DFT results

Task: estimate the r2SCAN+SOC result for the tetragonal Ge2PtZr2(100) surface [P4/mbm] (13.1 Å slab).
Answer: work function 3.53 eV

Q: What does SevenNet-l3i5 (machine-learned potential) give for a substitutional Mn impurity at the Ni site (site 1 of 2) in hexagonal FeNi6Pd [P-6m2] (site fraction 1/18)?
A: The substitution energy is 0.03 eV.